Calculated properties

Compound & Space group & Method & 589 nm reflectivity [%] & Refractive index n (λ = 589 nm) & Extinction coefficient at 589 nm & Refractive index n (λ = 193 nm) & Extinction coefficient at 193 nm \\
\hline
Ga4PBi3 & P-43m & SCAN & 41.38 & 3.755 & 1.735 & 0.872 & 2.210 \\